Simulation summary

Crystal	Space group	Functional	Mean Ca–neighbor distance (18 nearest neighbors) [Å]
BaCaGa<sub>6</sub>SiGe	No. 38	DFT-r2SCAN	3.481